DFT results

crystal; symmetry; system; functional; result
tetragonal strontium iron rhenium oxide; -; (101) face, a half layer of Fe termination above O; r2SCAN meta-GGA; outer atoms move out from slab middle (Fe) -0.58 Å
InGaO2; No. 166; (10-11) face, a half layer of In termination above O; r2SCAN meta-GGA; outer atoms move out from slab middle (In) 0.68 Å
YAlC; No. 63; (010) face, Al termination above YC; r²SCAN+rVV10; outer atoms move out from slab middle (Al) -0.03 Å
GaN (gallium mononitride); -; (11-20) face, GaN termination above GaN; r2SCAN meta-GGA; "outer atoms move out from slab middle (Ga) -0.21 Å; outer atoms move out from slab middle (N) 0.01 Å"
Rb2ZnI4 (rubidium tetraiodozincate); No. 11; (010) face, I termination above Rb2ZnI2; r²SCAN+rVV10; outer atoms move out from slab middle (I) -0.04 Å
CaZnO2; Pna21; (100) surface, ending in CaO over Zn; r2SCAN meta-GGA; "outer atoms move out from slab middle (O) -0.07 Å; outer atoms move out from slab middle (Ca) 0.07 Å"
LaSc(PO4)2; No. 164; (10-12) face, O termination above PO3; r2SCAN meta-GGA; outer atoms move out from slab middle (O) -0.93 Å
BaSrAg2P2; No. 164; (10-11) face, a half layer of Sr termination above Ag; r²SCAN+rVV10; outer atoms move out from slab middle (Sr) -0.42 Å
PdO2 (palladium(IV) oxide); No. 58; (110) face, O termination above O and 2 Pd; r2SCAN meta-GGA; outer atoms move out from slab middle (O) 0.04 Å
MgNiIr; No. 74; (001) face, a half layer of Ni termination above Mg; r2SCAN meta-GGA; outer atoms move out from slab middle (Ni) -0.12 Å
Ca3Si2P4; No. 14; (10-1) face, Si termination above SiP; r2SCAN meta-GGA; outer atoms move out from slab middle (Si) -0.90 Å
CuSe2O5 (copper(II) diselenite); No. 15; (310) face, Se (out of SeO2) termination above 3 O, 2 O (out of SeO2) and Cu2Se2; r²SCAN+rVV10; outer atoms move out from slab middle (Se) -0.05 Å
Sr3GaP3; No. 64; (001) face, Sr termination above 2 Sr; r²SCAN+rVV10; outer atoms move out from slab middle (Sr) 0.01 Å
LaCo2B2; No. 139; (101) face, a half layer of La termination above Co; r2SCAN meta-GGA; outer atoms move out from slab middle (La) -0.16 Å
ZrRuRhAl; F-43m; (110) surface, ending in ZrRuRhAl over ZrRuRhAl; r2SCAN meta-GGA; "outer atoms move out from slab middle (Zr) 0.07 Å; outer atoms move out from slab middle (Al) 0.00 Å; outer atoms move out from slab middle (Ru) -0.13 Å; outer atoms move out from slab middle (Rh) -0.14 Å"
y-YPS; -; (011) face, O termination above O; r2SCAN meta-GGA; outer atoms move out from slab middle (O) -0.12 Å
Rh (elemental rhodium); -; (110) face, Rh termination above Rh; r2SCAN meta-GGA; outer atoms move out from slab middle (Rh) -0.12 Å
PdGeSe4; No. 10; (001) face, 2 Se termination above PdGe; r²SCAN+rVV10; outer atoms move out from slab middle (Se) 0.04 Å
LaPd2In; No. 194; (10-10) face, a half layer of In termination above LaPd2; r2SCAN meta-GGA; outer atoms move out from slab middle (In) -0.11 Å
Sr3Tl5; No. 63; (110) face, a half layer of Tl termination above Tl; r2SCAN meta-GGA; outer atoms move out from slab middle (Tl) 0.00 Å
tau-manganese aluminum; No. 123; (101) face, MnAl termination above MnAl; r2SCAN meta-GGA; "outer atoms move out from slab middle (Al) 0.12 Å; outer atoms move out from slab middle (Mn) 0.02 Å"
Sr2Au2Bi; No. 65; (041) face, Au termination above Sr2Bi; r²SCAN+rVV10; outer atoms move out from slab middle (Au) -0.11 Å
SrSbAsO6; P312; (0001) surface, ending in half a plane of Sr over 3 O; r2SCAN meta-GGA; outer atoms move out from slab middle (Sr) -0.45 Å
β-trigermanium tetranitride; -; (0001) face, Ge3N4 termination above Ge3N4; r2SCAN meta-GGA; outer atoms move out from slab middle (Ge) -0.19 Å
Y3MgZn4; No. 166; (0001) face, a half layer of Mg termination above Zn; r2SCAN meta-GGA; outer atoms move out from slab middle (Mg) -0.32 Å
Mg2NiTa2O8; No. 15; (001) face, O termination above 2 O; r²SCAN+U; outer atoms move out from slab middle (O) 0.04 Å
Mg2GeO4 (magnesium orthogermanate); No. 227; (110) face, a half layer of MgO2 termination above MgGeO2; r2SCAN meta-GGA; "outer atoms move out from slab middle (O) -0.06 Å; outer atoms move out from slab middle (Mg) 0.00 Å"
YAg2CuF8; P-1; (001) surface, ending in half a plane of Cu over F; r2SCAN meta-GGA; outer atoms move out from slab middle (Cu) -0.31 Å
Hf6N5; No. 12; (131) face, Hf6N5 termination above Hf6N5; r2SCAN meta-GGA; "outer atoms move out from slab middle (Hf) -0.10 Å; outer atoms move out from slab middle (N) 0.09 Å"
OsBr4; Pbca; (011) surface, ending in Br (out of OsBr3) over Br (out of OsBr3), OsBr2 (out of OsBr3), Br, OsBr2 (out of OsBr3) and Br; r²SCAN+rVV10; outer atoms move out from slab middle (Br) 0.03 Å
TlF; Pbcm; (001) surface, ending in TlF over TlF; r²SCAN+rVV10; "outer atoms move out from slab middle (Tl) 0.02 Å; outer atoms move out from slab middle (F) -0.09 Å"
Rb4P21I; No. 63; (110) face, a half layer of P termination above I; r²SCAN+rVV10; outer atoms move out from slab middle (P) 0.15 Å